HSE06 predicts that a S_O center in ZnO (charge +1, spin 1/2, about C1 symmetry, nucleus: Zn with 3 O at 1.93 to 1.94 Å and 1 S at 2.28 Å, 2.28 Å from the atom with the most spin, the lower in isotropic coupling's size of 2 such) (remark: this charge is never the stable one; not fully relaxed; probably depends on the cell's size; sensitive to the k-mesh) has a C_Q(⁶⁷Zn) of 25.2 MHz, an asymmetry parameter of the electric-field-gradient (EFG) tensor of 0.29, a spin-up minus spin-down electron count in the atom's Voronoi cell of 0.027 electrons, a N_s↑ − N_s↓ in the atom's PAW sphere of -0.005 electrons, a p-projected spin magnetization within the atom's PAW sphere of 0.005 electrons and a d-orbital spin population in the atom's PAW sphere of 0.026 electrons.